Simulation summary

indium gallium sulfide (InGaS2) (space group P-6m2) by r²SCAN+D3(BJ) → theoretical Eg 1.5 eV
cadmium manganese selenide (CdMnSe2) (space group Cm) by revTPSS → theoretical Eg 1.3 eV